Simulation summary

Formula, Symmetry, Method, Remark, Result
BiNiSe, P213, r²SCAN, the magnetic order is undecided, largest atomic moment 0.14 μB; magnetisation 0.03 T; size of the spin polarisation at Fermi level 32 %; lead of parallel spins over the best other order 0.0 meV per magnetic atom
Cu16 Gd15 O48 Y1, "R3, rhombohedral", HSE, the magnetic order is undecided, net moment 0.09 μB per atom
Al1 Fe1 V6 (211) surface, "Pm-3, cubic", r²SCAN, -, surface energy 2.69 J/m²
Pt5ZnP, P4/mmm, r²SCAN, -, energy of formation -0.47 eV per atom